Computed values

formula; symmetry; system; theory; remark; highest-frequency Γ mode without LO–TO splitting [cm⁻¹]
Ta2Ag; No. 129; -; PBEsol; without LO-TO splitting; 182
MgAgAl4; No. 12; (001) in-plane biaxial strain of +1.6%; EAM (force field); without LO-TO splitting; 324